DFT results

With rev-vdW-DF2, we obtain for the band of the symmetric Si-H stretch of SiH2 bonded to Ge and Si (one mode per cell) at the reacting site before the step SiH2* → SiH* + H* (bridging neighbouring atoms of two dimers in one row (Si and Ge)) on (001)-oriented silicon (2×1 surface, bare apart from the active site) (2.4 nm² cell) (remark: not checked against measurements) an IR intensity per cell with the field normal to the surface of 28 km/mol.
Calculations on the band of the umbrella of CH3 bonded to N (4 modes per cell) at the reacting site before the step O-Hf(C5H5)(NMe2)2* → O-HfH(C5H5)(NMe2)* + MeN=CH2 (earlier: HfCp(NMe2)3 binds at O-H and loses NMe2 as HNMe2) on α-cristobalite SiO2(101) with 4.9 single silanols per nm² (1.6 nm² cell) with DFT-PBEsol (remark: not checked against measurements; rough, from few k-points) yield an in-plane infrared intensity Ix + Iy per cell of 12 km/mol.
With rev-vdW-DF2, we obtain for the band of the antisymmetric C-H stretch of CH3 bonded to N (the higher in wavenumber of 2 such; one mode per cell) at the reacting site after the step N-H* + Hf(NEtMe)4 → N-Hf(NEtMe)3* + HNEtMe on β-Si3N4(0001) functionalized with NH2 at 6.0/nm² and NH at 6.0/nm² (1.5 nm² cell) (remark: not checked against measurements; the product may have lower forms) an IR intensity per cell with the field normal to the surface of 0.0 km/mol.
Calculations on the band of the rock of CH3 bonded to Si (mixed with the bend of OH bonded to two Al; the 2nd highest in wavenumber of 3 such; 2 modes per cell) at the reacting site after the step O-H* + SiMe3Cl → O-SiMe3* + HCl on OH-terminated α-Al2O3(0001) with 15.3 bridging OH nm⁻² (1.4 nm² cell) with rev-vdW-DF2 (remark: not checked against measurements; the product may have lower forms) yield an IR intensity per cell with the field normal to the surface of 4.5 km/mol.
Calculations on the band of the rock of CH3 bonded to Si (mixed with the antisymmetric Si-C stretch of CH3 bonded to Si; the 2nd highest in wavenumber of 3 such; 2 modes per cell) at the reacting site after the step Ge-H* + SiMe3(NMe2) → Ge-SiMe3* + HNMe2 on H-terminated Ge(100)-(2×1) (one H per dimer atom) (1.3 nm² cell) with DFT-PBEsol (remark: not checked against measurements; the product may have lower forms) yield an IR intensity per cell with the field normal to the surface of 0.6 km/mol.